Calculated properties

Compound & Symmetry & Case & Method & Smallest-magnitude principal value of the ¹⁷O hyperfine tensor [MHz] & ¹⁷O HFC principal value A$_{ii}$ (second largest in magnitude) [MHz] & ¹⁷O A-tensor eigenvalue of largest magnitude [MHz] & Core contribution to the ¹⁷O Fermi contact term [MHz] \\
\hline
baddeleyite (zirconium(IV) oxide) & - & Al dopant on a Zr site neighboring an O monovacancy, charge 0, spin 1/2, on the O site with 3 Zr at a mean 2.09 Å, about C1 symmetry, nucleus: O with 4 Zr at 2.16 to 2.28 Å, 2.23 Å from the atom with the most spin & DFT-HSE06 & -5.22 & -5.33 & -9.48 & 0.79 \\
α-Al2O3 & R-3c & Ca on Al's site next to Hf on Al's site, charge -1, spin 1/2, about C3 symmetry, nucleus: O with 4 Al at 1.86 to 1.98 Å, 3.41 Å from the atom with the most spin, mean of 3 alike & DFT-HSE06 & -7.73 & -7.75 & -10.5 & 0.38 \\
monoclinic hafnium(IV) oxide & P2$_{1}$/c & Sc dopant on a Hf site neighboring a Zr dopant on a Hf site, charge 0, spin 1/2, about C1 symmetry, nucleus: O with 3 Hf at 2.04 to 2.18 Å, 2.71 Å from the atom with the most spin & DFT-HSE06 & -0.87 & -1.30 & -28.8 & 7.72 \\
cubic yttrium sesquioxide & Ia$\bar{3}$ & Ca dopant on an Y site neighboring a N dopant on an O site, charge +2, spin 1, on the Y site with 6 O at a mean 2.28 Å, about C1 symmetry, nucleus: O with 1 N at 1.26 Å, 1 Ca at 2.39 Å and 2 Y at 2.62 to 2.63 Å, 1.26 Å from the atom with the most spin & DFT-HSE06 & 24.7 & -47.0 & -50.4 & 39.5 \\